Computed values

HZO (HfZrO4) [Pc], complex formed by substitutional W on the Hf site and substitutional F on the O site (W_{Hf}–F_{O}), polar orthorhombic phase, Hf and Zr in alternate (001) planes, charge 0, spin 3/2, on the O site with 2 Hf and 1 Zr at a mean 2.11 Å, about C1 symmetry, nucleus: Zr with 7 O at 2.04 to 2.25 Å, 3.35 Å from the atom with the most spin by HSE06 (remark: not checked against measurements) => quadrupole coupling eQVzz/h of ⁹¹Zr 15.7 MHz, field-gradient asymmetry η 0.67
monoclinic ZrO2 [P21/c], F on O's site next to F on O's site, charge +1, spin 1/2, on the O site with 3 Zr at a mean 2.09 Å and the O site with 3 Zr at a mean 2.09 Å, about C1 symmetry, nucleus: Zr with 7 O at 2.07 to 2.27 Å, 3.28 Å from the atom with the most spin by DD-PBE0 on HSE06 geometries (remark: not checked against measurements) => quadrupole coupling eQVzz/h of ⁹¹Zr -16.9 MHz